Calculated properties

Task: estimate the r2SCAN+rVV10 result for a Pca2_1 HfO₂ (100) slab in vacuum (6 cation layers) (polar axis along c, 1 × 2 lateral supercell, bare slab, 1 Ce_Hf substitutionals per 51 Å² cell, dopants in the second cation layer) (remark: not checked against measurements).
Answer: mean effective coordination number of Ce 6.6, mean bond length of Ce 2.263 Å, mean Bader charge of Ce 2.39 e and mean change in the bond vectors far from the dopants 0.01 Å